First-principles data

compound  system  theory  remark  result
SiH2N(C(CH3)(NCH3))(CH3) surface species on cobalt (0001)  -  r2SCAN+rVV10//rev-vdW-DF2  the same calculation in rev-vdW-DF2 missed its lab check  ΔE_f [CH4(g)/NH3(g)/SiH4(g)/H2(g) reference] 2.22 eV
CH3O on the (110) surface of molybdenum precovered with 2.7 CH2CHCH2 species per nm²  supercell area of 1.12 nm²  rev-vdW-DF2  this method missed its lab check on clean surfaces  formation energy (gas-phase references: CH4, H2O, H2) -0.35 eV; ΔΔE_ads vs. clean surface (positive = weaker binding) 0.19 eV
CH2C(CH2)CH2O adsorbed on the Ru(10-11) surface  -  optB88-vdW//rev-vdW-DF2  the same calculation in rev-vdW-DF2 missed its lab check  formation energy (gas-phase references: CH4, H2O, H2) 2.46 eV
interstitial hydrogen in amorphous gallium zinc oxide (Ga:Zn = 1:2)  mean across sites, E_F at CBM, reservoir ½H2  DFT-r2SCAN  a learned potential made the glass; not checked against measurements  E^f (q = +1) -0.58 eV; defect formation energy for q = -1, with only the hydride counted at q = -1 0.72 eV
single H atom bound to the Co/Si-terminated CoSi(100) slab already carrying 13.7 extra Si adatoms per nm²  supercell area of 1.17 nm²  rev-vdW-DF2  this method missed its lab check on clean surfaces  formation energy relative to H2(g) -0.49 eV; ΔΔE_ads vs. clean surface (positive = weaker binding) -0.27 eV
N on O's site in amorphous InGaZnO4 of low density (5.24 g/cm³)  at an O site originally bonded to Ga at 1.81 Å, Ga at 1.85 Å, Zn at 2.01 Å, Fermi level at the conduction band minimum, against ½N2 and ½O2  DD-PBE0  a learned potential made the glass; not checked against measurements, and a related check on crystals missed; one site in one model; may include the glass's own relaxation; includes a lasting rearrangement of the glass  E^f (q = -1) 3.54 eV
Al(CH3O) adsorbed on Al-terminated Al3Ta(110)  -  rev-vdW-DF2  this method missed its lab check  formation energy referenced to solid Al and gas-phase CH4, H2O and H2 0.12 eV
Rh(C2H4)2Cp adsorbed on Rh(111) precovered with 5.7 NH per nm²  1.57 nm² cell  rev-vdW-DF2  this method missed its lab check on clean surfaces  formation energy (against Rh(C2H4)2Cp(g)) -0.86 eV
O vacancy in the vicinity of the a-In3GaZn2O8/a-Al2O3 interface  d = 6.8 Å from interface 1 into a-In3GaZn2O8, first shell 1 Ga / 1 In / 2 Zn, E_F = E_V (a-In3GaZn2O8), μ ref. O2 molecule  HISS  one site in one model; includes a wider rearrangement of the stack; not converged with the cell's size; not checked against measurements  defect formation energy E_f for q = +1 0.94 eV; defect formation energy E_f for q = 0 3.48 eV
SiH2CH3 on the Si-terminated C49-TiSi2(021) surface (a < c < b)  -  RPBE//rev-vdW-DF2  the same calculation in rev-vdW-DF2 missed its lab check  formation energy (gas-phase references: CH4, SiH4, H2) -0.11 eV
H interstitial near the amorphous HfO2/amorphous In2O3 interface  distance to interface 2 = 0.9 Å, in a-HfO2, CN(O) = 1 at q = +1, CN(In) = 2 at q = -1, E_F - E_VBM(a-In2O3) = 0, μ referenced to H2 molecules  DFT-HSE06  one site in one model; not converged with the cell's size; not checked against measurements  defect formation energy E_f for q = +1 -3.58 eV
N on O's site in amorphous In-Ga oxide (In:Ga = 3:1)  at an O site originally bonded to Ga at 1.93 Å, Ga at 1.93 Å, In at 2.13 Å, Fermi level at the conduction band minimum, against ½N2 and ½O2  DFT-HSE06  a learned potential made the glass; not checked against measurements, and a related check on crystals missed; a single hole may be bound too weakly; one site in one model  E^f (q = 0) 4.51 eV